DFT (PBEsol) predicts that Ga3V2As3 (R32) has a ΔHf of 0.0 eV/atom.